Calculated properties

Formula	Case	Functional	Remark	Result
Mn2SSe2	sheet, two layers, parallel, Se over Se	HSE12s	-	density of states within about 0.2 eV of the Fermi energy 0.233 states/eV per atom; spin polarisation near the Fermi level 100 %; maximum site-projected spin moment 4.354 μB
NiTe	sheet, two layers, turned 180°, Te over Ni	LDA	-	density of states within about 0.2 eV of the Fermi energy 0.847 states/eV per atom
Co2AsTe2	sheet, 2L, parallel orientation, Te eclipsing Te	rVV10	-	density of states within about 0.2 eV of the Fermi energy 0.603 states/eV per atom; interlayer binding energy of the bilayer 0.361 J m⁻²
cobalt monoselenide	sheet, bilayer, 180° twist, Se on top of Se	r2SCAN	-	density of states within about 0.2 eV of the Fermi energy 0.914 states/eV per atom
tantalum disulphide	sheet, bilayer, 180° twist, S on top of S	LDA	-	density of states within about 0.2 eV of the Fermi energy 0.782 states/eV per atom
InSb2Te4	sheet, two layers, parallel, Te over Te	rev-vdW-DF2	doubtful	density of states within about 0.2 eV of the Fermi energy 0.532 states/eV per atom
Ta2CSeTe	sheet	LDA	-	density of states within about 0.2 eV of the Fermi energy 0.158 states/eV per atom
Ni2SnTe2	sheet, bilayer, one layer rotated by 180°, Te directly above Sn	TM	-	density of states within about 0.2 eV of the Fermi energy 0.607 states/eV per atom